Calculated properties

1. AgGaS2 (space group Pna21), Si on Ga's site, in the growth that favours it most: r2SCAN with HSE06 band edges formation energy with Fermi level in mid gap 0.40 eV
2. Fr2ZrW3O12 (space group #5), vacancy on the oxygen sublattice (V_O), Wyckoff position 4c at (0.13, 0.69, 0.69), growth conditions giving the defect its lowest formation energy: r2SCAN with HSE06 band edges (remark: further charges may be stable) formation energy with Fermi level in mid gap -1.30 eV